First-principles data

We ran SOGGA11 on Li<sub>3</sub>CrMo<sub>2</sub>O<sub>6</sub> (C2/m, no. 12) (remark: not the ground state; doubtful) and found that its energy of mixing from LiMoO2 and LiCrO2 in the R-3m structure is 26.88 meV/atom.